[spin-polarized r2SCAN+rVV10 on geometries relaxed without spin] zero-bias MIM junction of FE Hf0.5Zr0.5O2(111) (Pca2_1) with Ru(0001) on both sides, 6 cation planes thick, ordered alloy, hcp Ru strained to fit the film, abrupt single-domain model, polarization counted from cubic fluorite, with W in place of all the outermost cations and 1 O added for each outermost cation at its top interface, at the bottom electrode (remark: the same calculation in r2SCAN+rVV10 missed its lab check; includes any change in the interface's bonding): n-type SBH difference between polarization states (away from minus toward the electrode) = -0.21 eV
[PBE0-D3(BJ)] gaseous BiH2(tBu): permanent electric dipole moment = 1.06 D, E_HOMO = -6.62 eV, theoretical HOMO–LUMO gap = 6.07 eV, vibrational zero-point energy = 349.8 kJ mol⁻¹, standard molar entropy S°_m(298 K) = 376 J/(mol K), harmonic vibrational frequency of the most intense IR band = 1810 1/cm
[r2SCAN] α-Al2O3 (R-3c, rhombohedral), pair made of a C-on-O substitution and the H interstitial (C_O–H_i), charge state +1 (remark: such values missed their lab check): ΔEB(O 1s) w.r.t. perfect bulk (initial-state approx., 1 atom, 3.0 Å from defect center) = 0.11 eV, initial-state contribution to the O 1s XPS binding-energy shift from the pristine crystal, averaged over 2 atoms 4.2 Å from the defect centre = 0.55 eV, initial-state contribution to the O 1s XPS binding-energy shift from the pristine crystal, averaged over 2 atoms 4.5 Å from the defect centre = 0.65 eV, ΔEB(O 1s) w.r.t. perfect bulk (initial-state approx., 1 atom, 5.0 Å from defect center) = 0.51 eV
[r2SCAN] amorphous mixed oxide of indium, gallium and zinc in the atomic proportions 1:3:6, O atom (bonded to 1 Ga and 3 Zn; 2.78 Å from the defect) at interstitial H (charge -1; as a hydroxyl; nearest metals Zn at 2.5 Å, Zn at 2.5 Å, Zn at 2.6 Å, Zn at 2.8 Å and Zn at 3.0 Å) (remark: not checked against measurements; a learned potential made the glass; it may ionize in a larger cell; metals trap two of the electrons, and in HSE06 such forms are almost never as stable as charge +1; without the cell's charged background, about 0.2 eV higher per unit of positive charge; with the core hole its sign may differ): initial-state O 1s core-level shift (CLS) from the mean O binding energy in the defect-free film = 0.02 eV, ΔEB(O 1s, initial state) with respect to the same site in the defect-free cell = 0.01 eV
[r2SCAN-D4//ωB97X-D3(BJ)] OH⁻ formation from gaseous PH(OH) by electron-induced ion-pair dissociation, leaving PH⁺ (remark: not checked against measurements): thermodynamic threshold (T = 0 K) = 12.50 eV
[harmonic transition-state theory on optB88-vdW//rev-vdW-DF2] surface reaction CHCHCHCHCH* + O* ⟶ CHCHCHCHC* + OH* on the Ir(111) slab (remark: the same calculation in rev-vdW-DF2 missed its lab check on barriers): log10 of the forward reaction rate per site in s⁻¹ at unit coverages and 200 °C = -1.0, log10 of the forward reaction rate per site in s⁻¹ at unit coverages and 300 °C = 1.5, log10 of the forward reaction rate per site in s⁻¹ at unit coverages and 400 °C = 3.3, base-10 logarithm of the per-site reverse rate constant in s⁻¹ at 300 °C and unit coverages = 1.7
[r2SCAN] SnO2 (P42/mnm), slip by [100] on (001), between atomic planes 1.60 Å apart: magnitude of the slip vector = 4.759 Å
[r2SCAN] amorphous indium gallium oxide with an atomic In:Ga ratio of 3:1, O atom (bonded to 3 In and 1 Ga; 3.23 Å from the defect) at interstitial H (charge -1; as a hydroxyl; nearest metals In at 2.6 Å, In at 2.6 Å, In at 2.7 Å, Ga at 2.8 Å and Ga at 2.9 Å) (remark: not checked against measurements; a learned potential made the glass; it may ionize in a larger cell; metals trap two of the electrons, and in HSE06 such forms are almost never as stable as charge +1; without the cell's charged background, about 0.2 eV higher per unit of positive charge; with the core hole its sign may differ): initial-state O 1s core-level shift (CLS) from the mean O binding energy in the defect-free film = 0.18 eV, ΔEB(O 1s, initial state) with respect to the same site in the defect-free cell = -0.03 eV
[transition-state theory on RPBE//r2SCAN+rVV10] otherwise H-covered GaN(0001), reaction Ga(CH3)3(g) + NH2* → NH(Ga(CH3)2)* + CH4(g) (exchange with a surface group; the two bonds swap partners) at a surface Ga atom, H on three top atoms in four, a neighbouring Ga bears H, 1.05 nm² cell (remark: not checked against measurements; other bonds change too; the surface rearranged as it relaxed): log10 of the gas-surface reaction rate in s⁻¹ per free site at a reactant gas pressure of 1 Torr and 700 °C = -7.3, log10 of the gas-surface reaction rate in s⁻¹ per free site at a reactant gas pressure of 1 Torr and 900 °C = -6.0, log10 of the gas-surface reaction rate in s⁻¹ per free site at a reactant gas pressure of 1 Torr and 1100 °C = -5.0
[PBEsol on r2SCAN geometries] Cu interstitial in a-GeO2, EF − E_VBM = Eg/2 (remark: not checked against measurements; a learned potential made the glass): most stable charge state = 1 e
[DD-r2SCAN] monoclinic HfO2 (P21/c), Li on Hf's site, in its lowest form at each charge (remark: not checked against measurements): lowest principal value of the elastic dipole tensor for q = -3, EF = E_VBM (positive = expansive) = 1.9 eV, elastic dipole tensor, middle principal component, q = -3, EF at VBM, positive if the defect expands the lattice = 4.3 eV, largest principal value of the elastic dipole tensor in charge state -3 with the Fermi level at the VBM (positive for lattice expansion) = 16.6 eV
[r2SCAN+rVV10//rev-vdW-DF2] Rh(hfac)(CO) adsorbed on Rh(111), hfac: hexafluoroacetylacetonate (remark: the same calculation in rev-vdW-DF2 missed its lab check; the slab's lower magnetic state isn't used): reaction energy of formation from solid rhodium and the gases CH4, H2O, HF and H2 = 10.59 eV
[PBE0-D3(BJ) on r2SCAN+rVV10 geometries] glassy SiO_x at x = 1.75 (Si40O70 structural model), reaction Si-O + H2O → Si-OH + H-O of one molecule with one Si-O bond, breaking one 1.63 Å bond, chosen for its low saddle-point energy, between an attacked Si with 4 O ligands and a leaving O linking 2 Si at an angle of 137° (remark: the same calculation in r2SCAN+rVV10 missed its lab check on reaction energies; the glass is a bond-switching model): reaction energy relative to the gas-phase molecule and the pristine glass (negative = exothermic) = -0.33 eV
[G₀W₀@r2SCAN + r2SCAN relaxation energies] 3C-SiC (F-43m, cubic), Ca-on-Si substitution (CaSi) (remark: a charge may not be stable; not converged with the cell's size; not checked against measurements): double acceptor level (-1/-2) above Ev = 1.96 eV
[HSE06 on r2SCAN geometries] amorphous mixed oxide of indium, gallium and zinc in the atomic proportions 1:1:2, O atom (bonded to 2 Ga and 1 Zn; 2.49 Å from the defect) at an O vacancy holding one H (charge -1; as H on metal; the missing O was bonded to 2 Ga and 1 Zn; nearest metals In at 1.8 Å, Zn at 2.1 Å, Ga at 2.7 Å, In at 3.0 Å and Ga at 3.1 Å) (remark: such values missed their lab check; a learned potential made the glass; it may ionize in a larger cell; metals trap two of the electrons, and in HSE06 such forms are almost never as stable as charge +1): ¹⁷O QCC (C_Q) = 6.20 MHz
[transition-state theory on ωB97M-V//PBE0-D3(BJ)] gas-phase reaction Ir(C5Me5)(CO)2 + H2 → IrH(CO)2 + C5Me5H (remark: not checked against measurements; the saddle lies below the separated products; oxidative addition wasn't searched): log10 of the pseudo-first-order rate constant in s⁻¹ at 100 Pa of co-reactant and 200 °C = -14.3, log10 of the pseudo-first-order rate constant in s⁻¹ at 100 Pa of co-reactant and 300 °C = -11.1, log10 of the pseudo-first-order rate constant in s⁻¹ at 100 Pa of co-reactant and 400 °C = -8.9